Computed values

Task: estimate the r²SCAN result for Ir on Ga's site in wurtzite GaN (P63mc) (in its lowest form at each charge) (remark: not checked against measurements).
Answer: relaxation volume in charge state 0 5.0 Å³, dE_f/dε for biaxial strain in the (001) plane, tension positive, q = 0 -148 meV/%, dE_f/dε for uniaxial stress ∥ [100] (ε > 0 in tension, q = 0, min. over orientations) -74 meV/% and strain derivative of the defect formation energy for uniaxial stress along [100] (tensile strain positive), charge state 0, maximum over defect orientations -38 meV/%

Q: What does HSE06 give for C substituting for N neighboring Y substituting for Al in wurtzite aluminum nitride (P6₃mc) (lowest-energy configuration for each charge state) (remark: not checked against measurements)?
A: The relaxation volume in charge state 0 is 15.4 Å³, the dE_f/dε for biaxial strain in the (001) plane, tension positive, q = 0 is -416 meV/% and the slope of defect formation energy vs. axial tensile strain, uniaxial stress in the [100] direction, q = 0 is -148 meV/%.

Q: What does r²SCAN give for Ca substituting for Zr neighboring interstitial H in monoclinic zirconium oxide (lowest-energy configuration for each charge state) (remark: not checked against measurements)?
A: The relaxation volume in charge state -1 with the Fermi level at the valence band maximum is 8.8 Å³, the relaxation volume at charge -1, Fermi level at the bottom of the conduction band is 8.7 Å³, the ∂E^f/∂ε_biax, (001) plane, tensile ε > 0, q = -1, E_F = VBM is -162 meV/% and the slope of defect formation energy vs. tensile strain, uniaxial stress along [100], charge -1, Fermi level at the valence band edge is -105 meV/%.

Task: estimate the r²SCAN result for interstitial Co in sapphire (aluminium oxide) (at the energy minimum of the migration path) (remark: not checked against measurements).
Answer: relaxation volume in charge state +3 with the Fermi level at the valence band maximum 13.0 Å³ and relaxation volume at charge +3, Fermi level at the bottom of the conduction band 36.8 Å³

Task: estimate the RPBE result for In on a lattice site neighboring a Ni vacancy in fcc nickel (at the energy minimum of the migration path) (remark: this method missed its lab check).
Answer: relaxation volume 5.1 Å³

Task: estimate the r²SCAN result for S substituting for O neighboring Ti substituting for Hf in monoclinic hafnium dioxide (P2₁/c) (lowest-energy configuration for each charge state) (remark: not checked against measurements).
Answer: relaxation volume in charge state -1 with the Fermi level at the valence band maximum 7.1 Å³ and relaxation volume at charge -1, Fermi level at the bottom of the conduction band 6.2 Å³

Q: What does DD-r²SCAN give for Al substituting for Si neighboring P substituting for Si in 3C-silicon carbide (lowest-energy configuration for each charge state) (remark: not checked against measurements)?
A: The relaxation volume in charge state 0 is 0.9 Å³, the minimum dE_f/dε over defect orientations for biaxial tensile strain in the (001) plane, charge state 0 is -26 meV/%, the largest (most positive or least negative) strain derivative of the formation energy among defect orientations, (001) biaxial tension, q = 0 is -14 meV/%, the dE_f/dε for uniaxial stress ∥ [110] (ε > 0 in tension, q = 0, min. over orientations) is -17 meV/% and the strain derivative of the defect formation energy for uniaxial stress along [110] (tensile strain positive), charge state 0, maximum over defect orientations is -7 meV/%.

Q: What does HSE06 give for Cd substituting for In neighboring antisite P on the In sublattice in cubic indium(III) phosphide (F4̄3m) (lowest-energy configuration for each charge state)?
A: The relaxation volume in charge state 0 is -11.6 Å³, the minimum dE_f/dε over defect orientations for biaxial tensile strain in the (001) plane, charge state 0 is 39 meV/%, the largest (most positive or least negative) strain derivative of the formation energy among defect orientations, (001) biaxial tension, q = 0 is 54 meV/%, the dE_f/dε for uniaxial stress ∥ [110] (ε > 0 in tension, q = 0, min. over orientations) is -8 meV/% and the strain derivative of the defect formation energy for uniaxial stress along [110] (tensile strain positive), charge state 0, maximum over defect orientations is 55 meV/%.

Task: estimate the DD-r²SCAN result for As on Si's site next to Te on Si's site in diamond cubic Si (Fd-3m) (in its lowest form at each charge) (remark: the pair may not be bound).
Answer: relaxation volume in charge state +2 with the Fermi level at the valence band maximum 17.5 Å³, relaxation volume at charge +2, Fermi level at the bottom of the conduction band 12.0 Å³, ∂E^f/∂ε_biax, (001) plane, tensile ε > 0, q = +2, E_F = VBM -137 meV/%, lowest slope of formation energy vs. tensile strain among defect orientations, uniaxial stress along [110], charge +2, Fermi level at the valence band maximum -93 meV/% and strain coefficient of the formation energy (tension positive) for uniaxial loading along [110] with free lateral relaxation, most positive over orientations, charge +2, Fermi level at E_V -35 meV/%

Task: estimate the DD-r²SCAN result for La substituting for Hf neighboring Ti substituting for Hf in HZO (Pc) (ordered alloy, lowest-energy configuration for each charge state) (remark: the pair may not be bound; not checked against measurements).
Answer: relaxation volume in charge state -2 with the Fermi level at the valence band maximum 14.6 Å³ and relaxation volume at charge -2, Fermi level at the bottom of the conduction band 10.3 Å³

Task: estimate the HSE06 result for Nb substituting for Sn neighboring Zn substituting for Sn in cassiterite (stannic oxide) (lowest-energy configuration for each charge state) (remark: not checked against measurements).
Answer: relaxation volume in charge state -1 with the Fermi level at the valence band maximum -0.1 Å³, relaxation volume at charge -1, Fermi level at the bottom of the conduction band -8.9 Å³, ∂E^f/∂ε_biax, (001) plane, tensile ε > 0, q = -1, E_F = VBM -25 meV/% and slope of defect formation energy vs. tensile strain, uniaxial stress along [100], charge -1, Fermi level at the valence band edge -5 meV/%

Q: What does HSE06 give for interstitial Sb in tetragonal zirconium orthosilicate (I4₁/amd) (at the energy minimum of the migration path) (remark: not checked against measurements)?
A: The relaxation volume in charge state +3 with the Fermi level at the valence band maximum is 24.6 Å³ and the relaxation volume at charge +3, Fermi level at the bottom of the conduction band is 37.8 Å³.

Task: estimate the HSEsol result for Al on Si's site next to Al on Si's site in alpha-quartz SiO2 (P3221) (in its lowest form at each charge) (remark: not checked against measurements).
Answer: relaxation volume in charge state 0 25.1 Å³, dE_f/dε for biaxial strain in the (001) plane, tension positive, q = 0 -136 meV/%, dE_f/dε for uniaxial stress ∥ [100] (ε > 0 in tension, q = 0, min. over orientations) -86 meV/% and strain derivative of the defect formation energy for uniaxial stress along [100] (tensile strain positive), charge state 0, maximum over defect orientations -18 meV/%

Q: What does HSE06 give for N substituting for O neighboring N substituting for O in cubic yttrium(III) oxide (Ia3̄) (lowest-energy configuration for each charge state) (remark: not checked against measurements)?
A: The relaxation volume in charge state +3 with the Fermi level at the valence band maximum is 12.7 Å³ and the relaxation volume at charge +3, Fermi level at the bottom of the conduction band is 26.6 Å³.

Q: What does r²SCAN give for C at a vacancy trap on the N sublattice of cubic tungsten mononitride (Pm3̄m) (C at a site neighboring 4 W) (remark: rough, from a coarse k-mesh)?
A: The relaxation volume is 1.6 Å³.

Task: estimate the DD-r²SCAN result for Hg substituting for Zn in wurtzite zinc(II) oxide (lowest-energy configuration for each charge state) (remark: not checked against measurements).
Answer: relaxation volume in charge state 0 9.1 Å³, dE_f/dε for biaxial strain in the (001) plane, tension positive, q = 0 -86 meV/% and slope of defect formation energy vs. axial tensile strain, uniaxial stress in the [100] direction, q = 0 -24 meV/%

Q: What does HSE06 give for Tc substituting for Ge in tetragonal germanium oxide (lowest-energy configuration for each charge state) (remark: not checked against measurements)?
A: The relaxation volume in charge state +2 with the Fermi level at the valence band maximum is 5.0 Å³ and the relaxation volume at charge +2, Fermi level at the bottom of the conduction band is 21.9 Å³.

Q: What does r²SCAN give for Ni substituting for Ga in zinc blende gallium(III) phosphide (lowest-energy configuration for each charge state) (remark: the spin is unsure; not checked against measurements)?
A: The relaxation volume in charge state 0 is -7.0 Å³, the dE_f/dε for biaxial strain in the (001) plane, tension positive, q = 0 is 44 meV/% and the slope of defect formation energy vs. axial tensile strain, uniaxial stress in the [110] direction, q = 0 is 22 meV/%.

Task: estimate the DD-r²SCAN result for Sn on Ga's site next to a vacancy of As in zinc-blende GaAs (F-43m) (in its lowest form at each charge).
Answer: relaxation volume in charge state 0 -7.4 Å³, minimum dE_f/dε over defect orientations for biaxial tensile strain in the (001) plane, charge state 0 -22 meV/%, largest (most positive or least negative) strain derivative of the formation energy among defect orientations, (001) biaxial tension, q = 0 163 meV/%, dE_f/dε for uniaxial stress ∥ [110] (ε > 0 in tension, q = 0, min. over orientations) -25 meV/% and strain derivative of the defect formation energy for uniaxial stress along [110] (tensile strain positive), charge state 0, maximum over defect orientations 128 meV/%

Task: estimate the HSE06 result for Sr substituting for La neighboring a vacancy on the O sublattice in hexagonal lanthanum(III) oxide (P3̄m1) (lowest-energy configuration for each charge state) (remark: not checked against measurements).
Answer: relaxation volume in charge state +1 with the Fermi level at the valence band maximum 1.7 Å³, relaxation volume at charge +1, Fermi level at the bottom of the conduction band 2.5 Å³, ∂E^f/∂ε_biax, (001) plane, tensile ε > 0, q = +1, E_F = VBM -17 meV/% and slope of defect formation energy vs. tensile strain, uniaxial stress along [100], charge +1, Fermi level at the valence band edge -3 meV/%

Task: estimate the DD-r²SCAN result for Al on Sc's site next to N on O's site in cubic Sc2O3 (Ia-3) (in its lowest form at each charge) (remark: not checked against measurements).
Answer: relaxation volume in charge state 0 -5.9 Å³